First-principles data

r2SCAN+U run on ZnCoP2O7 (space group P21/c), at 600 K finished: κph ∥ a = 2.1 W m-1 K-1, phonon thermal conductivity along b = 1.8 W m-1 K-1, c-axis phonon thermal conductivity kph = 2.1 W m-1 K-1